First-principles data

PET-OMat-S (machine-learned potential) predicts that palladium zirconium silicide (Pd<sub>2</sub>ZrSi<sub>2</sub>) [I4/mmm] has a G<sub>Hill</sub> of 56.57 GPa, a Hill-averaged Young's modulus of 151.6 GPa, a Poisson's ratio (Hill) of 0.340, a polycrystalline longitudinal elastic wave velocity v<sub>l</sub> of 5.581 km s⁻¹, a transverse acoustic velocity v<sub>T</sub> in polycrystalline form of 2.748 km s⁻¹ and a Debye temperature Θ<sub>D</sub> from the average sound velocity of 364.8 K.
PBEsol predicts that BaMgSe<sub>2</sub>O<sub>8</sub> [R-3] has a G<sub>Hill</sub> of 30.06 GPa, a Hill-averaged Young's modulus of 75.14 GPa, an elastic tensor component C<sub>11</sub> of 106.6 GPa, an elastic tensor component C<sub>12</sub> of 33.03 GPa, an elastic tensor component C<sub>13</sub> of 32.78 GPa and an elastic tensor component C<sub>33</sub> of 58.73 GPa.
MACE-MPA-0 (machine-learned potential) predicts that hafnium titanium nickel silicide (HfTiNiSi<sub>3</sub>) [Amm2] has a G<sub>Hill</sub> of 61.78 GPa, a Hill-averaged Young's modulus of 159.9 GPa, a Poisson's ratio (Hill) of 0.294, a polycrystalline longitudinal elastic wave velocity v<sub>l</sub> of 5.563 km s⁻¹, a transverse acoustic velocity v<sub>T</sub> in polycrystalline form of 3.002 km s⁻¹ and a Debye temperature Θ<sub>D</sub> from the average sound velocity of 405.4 K.
PET-MAD-S 1.6 (machine-learned potential) predicts that Ra<sub>2</sub>GeO<sub>4</sub> [I4/mmm] has a G<sub>Hill</sub> of 47.71 GPa, a Hill-averaged Young's modulus of 119.7 GPa, an elastic tensor component C<sub>11</sub> of 156.5 GPa, an elastic tensor component C<sub>12</sub> of 51.96 GPa, an elastic tensor component C<sub>13</sub> of 48.16 GPa and an elastic tensor component C<sub>33</sub> of 126.4 GPa.
PET-OMat-S (machine-learned potential) predicts that ruthenium tantalum niobium carbide (Ru<sub>4</sub>TaNb<sub>3</sub>C<sub>6</sub>) [P1] has a G<sub>Hill</sub> of 104.0 GPa, a Hill-averaged Young's modulus of 263.0 GPa, a highest zone-center phonon frequency of the computed cell of 707.9 1/cm, a mixing enthalpy with respect to C2/m Ru<sub>2</sub>Ta<sub>2</sub>C<sub>3</sub> and C2/m Ru<sub>2</sub>Nb<sub>2</sub>C<sub>3</sub> of 0.086 meV per atom, a Poisson's ratio (Hill) of 0.264 and a polycrystalline longitudinal elastic wave velocity v<sub>l</sub> of 5.952 km s⁻¹.
PET-MAD-S 1.6 (machine-learned potential) predicts that lutetium palladium platinum silicide (Lu<sub>4</sub>PdPt<sub>3</sub>Si<sub>4</sub>) [C2] has a G<sub>Hill</sub> of 35.43 GPa, a Hill-averaged Young's modulus of 96.57 GPa, a highest zone-center phonon frequency of the computed cell of 369.3 1/cm, a mixing enthalpy with respect to I41md LuPtSi and I41md LuPdSi of -0.200 meV per atom, a Poisson's ratio (Hill) of 0.363 and a polycrystalline longitudinal elastic wave velocity v<sub>l</sub> of 3.870 km s⁻¹.
PET-OMat-S (machine-learned potential) predicts that Mo3Rh [Pm-3n] has a G<sub>Hill</sub> of 79.76 GPa, a Hill-averaged Young's modulus of 215.7 GPa, an elastic tensor component C<sub>11</sub> of 379.7 GPa, an elastic tensor component C<sub>12</sub> of 175.8 GPa, an elastic tensor component C<sub>44</sub> of 67.63 GPa and a Poisson's ratio (Hill) of 0.352.
SevenNet-l3i5 (machine-learned potential) predicts that Ni<sub>2</sub>AlSi<sub>2</sub>Ge [P2<sub>1</sub>] has a G<sub>Hill</sub> of 43.07 GPa, a Hill-averaged Young's modulus of 117.1 GPa, a highest zone-center phonon frequency of the computed cell of 371.2 1/cm, a mixing enthalpy with respect to C2221 Ni<sub>2</sub>AlGe<sub>3</sub> and C2221 Ni<sub>2</sub>AlSi<sub>3</sub> of 2.280 meV per atom, a Poisson's ratio (Hill) of 0.360 and a polycrystalline longitudinal elastic wave velocity v<sub>l</sub> of 5.973 km s⁻¹.
PET-OMAD-S (machine-learned potential) gives TiTaSn [I4/mmm] a G<sub>Hill</sub> of 32.26 GPa, a Hill-averaged Young's modulus of 88.79 GPa, an elastic tensor component C<sub>11</sub> of 139.1 GPa, an elastic tensor component C<sub>12</sub> of 131.1 GPa, an elastic tensor component C<sub>13</sub> of 71.34 GPa and an elastic tensor component C<sub>33</sub> of 258.1 GPa.
PET-OMat-S+D3(BJ) (machine-learned potential) gives scandium aluminum nitride (Sc<sub>6</sub>AlN<sub>7</sub>) [Immm] a G<sub>Hill</sub> of 159.2 GPa, a Hill-averaged Young's modulus of 381.4 GPa and a Poisson's ratio (Hill) of 0.198.
PET-MAD-S 1.6 (machine-learned potential) gives Ta7Nb [I4/mmm] a G<sub>Hill</sub> of 31.98 GPa, a Hill-averaged Young's modulus of 88.74 GPa, an elastic tensor component C<sub>11</sub> of 181.1 GPa, an elastic tensor component C<sub>12</sub> of 93.89 GPa, an elastic tensor component C<sub>13</sub> of 118.6 GPa and an elastic tensor component C<sub>33</sub> of 158.3 GPa.
PBEsol predicts that beryllium mercury zinc selenide (Be<sub>2</sub>HgZnSe<sub>4</sub>) [Cm] has a G<sub>Hill</sub> of 29.84 GPa, a Hill-averaged Young's modulus of 77.65 GPa and a Poisson's ratio (Hill) of 0.301.
r²SCAN predicts that YNbN<sub>2</sub>O [Ima2] has a G<sub>Hill</sub> of 81.67 GPa, a Hill-averaged Young's modulus of 214.5 GPa, a highest zone-center phonon frequency of the computed cell of 904.6 1/cm, a Poisson's ratio (Hill) of 0.313, a polycrystalline longitudinal elastic wave velocity v<sub>l</sub> of 7.080 km s⁻¹ and a transverse acoustic velocity v<sub>T</sub> in polycrystalline form of 3.693 km s⁻¹.
PET-OMat-S (machine-learned potential) gives Pb<sub>3</sub>SnSSe<sub>3</sub> [Cm] a G<sub>Hill</sub> of 18.45 GPa, a Hill-averaged Young's modulus of 47.10 GPa, a Poisson's ratio (Hill) of 0.277, a polycrystalline longitudinal elastic wave velocity v<sub>l</sub> of 2.869 km s⁻¹, a transverse acoustic velocity v<sub>T</sub> in polycrystalline form of 1.595 km s⁻¹ and a Debye temperature Θ<sub>D</sub> from the average sound velocity of 172.3 K.
MACE-MPA-0+D3(BJ) (machine-learned potential) gives barium metaniobate (BaNb<sub>2</sub>O<sub>6</sub>) [Pbam] a G<sub>Hill</sub> of 50.63 GPa, a Hill-averaged Young's modulus of 133.0 GPa, a Poisson's ratio (Hill) of 0.314, a polycrystalline longitudinal elastic wave velocity v<sub>l</sub> of 5.859 km s⁻¹, a transverse acoustic velocity v<sub>T</sub> in polycrystalline form of 3.054 km s⁻¹ and a Debye temperature Θ<sub>D</sub> from the average sound velocity of 419.6 K.
MACE-MPA-0 (machine-learned potential) gives calcium magnesium boride (CaMg<sub>3</sub>B<sub>16</sub>) [Pm] a G<sub>Hill</sub> of 91.22 GPa, a Hill-averaged Young's modulus of 232.1 GPa, a highest zone-center phonon frequency of the computed cell of 1024 1/cm, a mixing enthalpy with respect to Pnma MgB<sub>4</sub> and Pnma CaB<sub>4</sub> of 8.356 meV per atom, a Poisson's ratio (Hill) of 0.272 and a polycrystalline longitudinal elastic wave velocity v<sub>l</sub> of 10.58 km s⁻¹.